Simulation summary

Within PET-OMat-S (machine-learned potential), MoRu3Ni2 (Amm2, orthorhombic) (remark: without LO-TO splitting) is found to have a highest zone-center phonon frequency of 245 cm-1.
Within PBEsol, Cs2HgF4 (I4/mmm, tetragonal) is found to have a volume of 22 Å³/atom.
The (11-20) surface of HNiOCl (P63mc) (5.0 Å film) was studied in HISS, where its ionization energy equals 8.2 eV.
Within HSE06, CoRuPt2Ni3 (Imm2, orthorhombic) (remark: doubtful: the cell isn't fully relaxed) is found to have a volume of 13 Å³/atom.
Within PBEsol, WRhPt(110) surface (Imm2, orthorhombic) (t_film = 8.9 Å) is found to have a density of states within about 0.2 eV of the Fermi level of 0.906 states/eV per atom.
TaMo3Se8 (Pm, monoclinic) was studied in r2SCAN-L (remark: doubtful: it includes the strain energy of another functional's geometry), where its formation energy equals -0.8 eV/atom.
Ni_Pt in A15 Ti3Pt (sublattice concentration 1/8) was studied in HSE06, where its substitution energy equals 2.4 eV.
Ag_Ti in TiAl2 (I4_1/amd, tetragonal) (sublattice concentration 1/8) was studied in MS-PBEl, where its density of states within about 0.4 eV of the Fermi level equals 0.430 states/eV per atom.
Sb substituting for Cd in wurtzite CdSe (P63mc) (1 in 18) was studied in r2SCAN, where its lattice constant a equals 4.363 Å, its lattice constant c equals 7.122 Å, its mean distance from the doped site to its 4 nearest neighbours equals 2.861 Å and its change in volume per atom equals 1.695 %.
K2SBrCl5 (I4mm, tetragonal) was studied in HSE06, where its calculated band gap equals 2.7 eV.
MgPd8 (I4/mmm, tetragonal) was studied in PBEsol, where its density of states within about 0.2 eV of the Fermi level equals 1.213 states/eV per atom.
The (100) surface of Al5P2AsSb2 (Imm2) (6.1 Å film) was studied in TASK, where its electron affinity equals 4.7 eV.